DFT results

formula; space group; case; theory; exfoliation energy in HSE06+TS [meV/Å²]
TiGeO3; No. 148; scheme: MBD-FI, parts: layers; HSE06+TS (on r2SCAN+U+rVV10's structures); 26.4
ZrTe3; No. 11; scheme: MBD-FI, parts: layers; HSE06+TS (on r2SCAN+rVV10's structures); 30.13
Al2Si4O10(O2); No. 2; scheme: MBD-FI, parts: layers; HSE06+TS (on r2SCAN+rVV10's structures); 20.5
ZrGeTe4; No. 36; scheme: MBD-FI, parts: layers; HSE06+TS (on r2SCAN+rVV10's structures); 26.5
Bi2OSe2; No. 129; scheme: MBD-FI, parts: layers; HSE06+TS (on r2SCAN+D4's structures); 32.6